LAK on r2SCAN geometries run on Ia-3 In2O3 with 4.8×10²⁰ Mo atoms/cm³ occupying 1.56% of the In positions, periodic array of neutral dopants, site beside 6 O, at the undoped r2SCAN lattice, site symmetry -3, no spin-orbit coupling (remark: not checked against measurements; another form is close in energy, and other methods may prefer it; dopant states pin the Fermi level, so the carrier count is an estimate) finished: majority-channel Mo d-level centroid in the conduction band, E − E_VBM = 2.28 eV, bottom of the majority-spin Mo d level in the conduction band, above the valence band edge = 2.12 eV, upper edge of the majority-spin Mo d band in the conduction band, above the VBM = 2.35 eV, majority-channel occupation of the conduction-band Mo d level = 93 %, Mo character of the majority spin Mo d-derived conduction-band level = 77 %